Within PET-MAD-S 1.6 (machine-learned potential), As1 Ga1 Mo6 (space group Pm3̄, no. 200) (-1% biaxial strain parallel to (001)) is found to have a V/N of 15 A^3/atom. S5 Se3 Sn2 Ti2 (space group Pm, no. 6) (uniaxially strained by -2.4% along [100]) was studied in r2SCAN+rVV10, where its calculated band-gap energy equals 0.0 eV. Within PBE+D3(BJ), F1 P1 W1 (space group P6̄m2, no. 187) (under an applied pressure of 1 GPa) is found to have a volume strain εV of -1.692 %. Within vdW-DF-cx, zinc-blende indium phosphide (space group F4̄3m, no. 216) (-1.2% biaxial strain parallel to (110)) is found to have an E_strain of 2.893 meV atom⁻¹ and a mean in-plane stress σ∥ (positive = tensile) of -1.497 GPa. Mo3 Re1 S8 (space group P6̄m2, no. 187) (under an applied pressure of 1.5 GPa) was studied in r²SCAN, where its electronic density of states near the Fermi level (within about 0.4 eV) equals 0.248 states/eV per atom. In the lab, K2CrO4 (Pnma) shows a formation enthalpy of -1403.7 kJ/mol (298 K). potassium chromate (K₂CrO₄) (space group Cmcm, no. 63) was studied in GGA-PBE (remark: doubtful: it includes the strain energy of another functional's geometry), where its ΔEf equals -2.0 eV/atom. Co2 Mo1 Nb1 Si2 (space group Pmn2₁, no. 31) was studied in MACE-MPA-0 (machine-learned potential), where its Hill shear modulus equals 116.1 GPa, its E_VRH equals 300.7 GPa, its VRH Poisson's ratio equals 0.295, its longitudinal wave velocity of the polycrystalline aggregate equals 7.168 km s⁻¹, its transverse sound velocity vt of the polycrystalline aggregate equals 3.864 km s⁻¹ and its θD from elastic constants equals 547.3 K. Cu2Ta2P3Cl3 (space group Amm2) was studied in LDA, where its calculated band-gap energy equals 0.0 eV. Within rev-vdW-DF2, WSbCl (space group P-6m2) (at 1 GPa) is found to have an electronic density of states near the Fermi level (within about 0.2 eV) of 0.734 states/eV per atom. Fe2Au3Ni3 (space group P-4m2) was studied in vdW-DF-cx, where its electronic density of states near the Fermi level (within about 0.2 eV) equals 1.189 states/eV per atom, its spin polarization P close to the Fermi level equals -74.21 % and its max. atomic spin moment ms equals 2.976 Bohr magnetons. A sheet of Fe2SbPSe6 (+6% biaxial strain in its plane) was studied in r2SCAN+rVV10, where its magnetic moment per atom equals 0.2 μB per atom. Co2 Cu4 Pd1 Pt1 (space group P4mm, no. 99) (+1.5% biaxial strain parallel to (001)) was studied in r²SCAN, where its magnetic moment per atom equals 0.5 μB per atom. Fe3CoPt4Ag4 (space group Pmm2) was studied in r²SCAN, where its electronic density of states near the Fermi level (within about 0.4 eV) equals 0.597 states/eV per atom, its spin polarization P close to the Fermi level equals -59.34 % and its max. atomic spin moment ms equals 3.414 Bohr magnetons. SiGe5N8 (space group Pm) (+1.5% uniaxial strain along [001], other dimensions held) was studied in r²SCAN, where its E_strain equals 2.576 meV atom⁻¹ and its tension-positive uniaxial stress equals 4.984 GPa. Ge1 N4 Si2 (space group Pm, no. 6) (+2% biaxial strain parallel to (001)) was studied in GGA-PBE, where its distance from silicon to the furthest atom in its first coordination sphere equals 1.800 Å and its strain along the (001) plane normal equals -1.428 %. LaAg2In (space group Fm-3m) was studied in r²SCAN, where its electronic density of states near the Fermi level (within about 0.2 eV) equals 0.367 states/eV per atom and its Fermi-surface average of vF equals 6.660 10⁵ m/s.